First-principles data

When Ti8Ir3B6 (Cmmm) is calculated with DFT-r2SCAN, the ΔHf is -0.95 eV atom⁻¹.